{"formula": "orthorhombic NbCr2C2N", "sg": "Amm2", "case": "same cell size and shape as NbW2C2N", "xc": "PET-OMat-S (machine-learned potential)", "remark": "without LO-TO splitting", "ω_max(Γ) [cm⁻¹]": 531}
{"formula": "monoclinic BeZn3Te2S2", "sg": "C2", "xc": "DFT (PBEsol)", "formation energy [eV atom⁻¹]": -0.60}
{"formula": "Zr5Ru3", "sg": "P4/mmm", "xc": "HSE06 hybrid DFT", "calculated energy gap [eV]": 0.00}
{"formula": "trigonal W2V4C5Si", "sg": "P3m1", "xc": "HSE06 hybrid DFT", "remark": "doubtful: it includes the strain energy of another functional's geometry", "formation energy [eV atom⁻¹]": -0.18}
{"formula": "monoclinic K2Li2ZrSe4", "sg": "C2/m", "xc": "HSE12", "atomic volume [Å³/atom]": 24.4}
{"formula": "tetragonal Y6Cu2AlIn3", "sg": "I4mm", "xc": "r2SCAN+SOC", "electronic DOS in a window of about ±0.4 eV centered on the Fermi energy [states/eV per atom]": 0.603}
{"formula": "rhombohedral In3GaPAs3", "sg": "R3m", "xc": "MACE-MPA-0 (machine-learned potential)", "formation energy [eV atom⁻¹]": -0.24}
{"formula": "orthorhombic YPb2", "sg": "Cmcm", "case": "+1.5% biaxial strain in (100), no Poisson relaxation", "xc": "r2SCAN meta-GGA", "min. optical phonon freq. at Γ (imag. as negative) [cm⁻¹]": 28.82}
{"formula": "orthorhombic CdZn2HgSTe3", "sg": "Amm2", "xc": "DFT (PBEsol)", "formation energy [eV atom⁻¹]": -0.37}
{"formula": "La8Se11S", "sg": "Pm", "xc": "HSE06 hybrid DFT", "atomic volume [Å³/atom]": 27.9}
{"formula": "rhombohedral ordered In0.8Al0.2N", "sg": "R3m", "case": "uniaxial strain ∥ [1-100]: -4.5%, transverse dimensions constant", "xc": "r2SCAN meta-GGA", "remark": "without LO-TO splitting", "ω_max(Γ) [cm⁻¹]": 799}
{"formula": "GaAl3N3As", "sg": "P3m1", "xc": "r2SCAN meta-GGA", "formation energy [eV atom⁻¹]": -0.80}
{"formula": "trigonal CsPbBiI6", "sg": "P312", "xc": "PBEsol+D3(BJ)", "calculated energy gap [eV]": 2.53}
{"formula": "trigonal BaInAlGe2", "sg": "P3m1", "xc": "r2SCAN meta-GGA", "electronic DOS in a window of about ±0.2 eV centered on the Fermi energy [states/eV per atom]": 0.079}
{"formula": "monoclinic Co2CuAl3", "sg": "C2/m", "xc": "r2SCAN meta-GGA", "remark": "doubtful", "Γ-point frequency of the computational cell's topmost phonon branch [cm⁻¹]": 376.3}
{"formula": "orthorhombic MnNiO2", "sg": "Cmmm", "case": "same cell size and shape as MgNiO2", "xc": "DFT (PBEsol)", "⟨dNN⟩ (Mn site, 6-fold coordination) [Å]": 2.078}